Cd2SiO4 (space group Fd-3m, no. 227), temperature: 300, carriers: electrons, doping: 19 | DFT (r2SCAN) | polar phonon's effective energy 56 meV | longitudinal modulus, as AMSET was given it 251 GPa